Calculated properties

According to r²SCAN + Kubo-Greenwood on PBEsol geometries, argon atoms randomly occupying aluminum lattice sites in Al (Fm3̄m, cubic) (5.8 per 100 lattice sites, atoms at rest, averaged over directions) (remark: the lattice partly rebuilt itself on relaxing; a cell changed shape, which a film might not allow) has a ρ0 of 35.9 μΩ·cm and a specific residual resistivity of the defects ρ0/c of 6.2 μΩ cm per % of sites.
At the r²SCAN + Kubo-Greenwood on PBEsol geometries level, indium atoms randomly occupying ruthenium lattice sites in Ru (P6₃/mmc, hexagonal) (3.1 per 100 lattice sites, atoms at rest, averaged over directions) shows a ρ0 of 21.2 μΩ·cm and a specific residual resistivity of the defects ρ0/c of 6.8 μΩ cm per % of sites.
At the LDA + Kubo-Greenwood on PBEsol geometries level, tantalum atoms randomly occupying rhodium lattice sites in Rh (Fm3̄m, cubic) (12.0 per 100 lattice sites, atoms at rest, averaged over directions) shows a ρ0 of 34.1 μΩ·cm and a specific residual resistivity of the defects ρ0/c of 2.8 μΩ cm per % of sites.
According to LDA + Kubo-Greenwood on PBEsol geometries, randomly placed S atoms on Ir sites in Ir (Fm-3m) (5.8 per 100 lattice sites, atoms at rest, averaged over directions) (remark: not fully relaxed) has a ρ0 of 28.0 μΩ·cm and a specific residual resistivity of the defects ρ0/c of 4.9 μΩ cm per % of sites.
According to PBEsol + Kubo-Greenwood, argon atoms randomly occupying aluminum lattice sites in AlNi (Pm3̄m, cubic) (2.8 per 100 lattice sites, or 6% of the Al sites, atoms at rest, averaged over directions) (remark: many defects may have changed form on relaxing) has a ρ0 of 31.0 μΩ·cm and a specific residual resistivity of the defects ρ0/c of 11 μΩ cm per % of sites.
At the LDA + Kubo-Greenwood on PBEsol geometries level, gallium atoms randomly occupying aluminum lattice sites in Al₃Sc (Pm3̄m, cubic) (25.0 per 100 lattice sites, or 33% of the Al sites, atoms at rest, averaged over directions) (remark: the extrapolation to zero broadening is over 20% unsure) shows a ρ0 of 5.6 μΩ·cm and a specific residual resistivity of the defects ρ0/c of 0.22 μΩ cm per % of sites.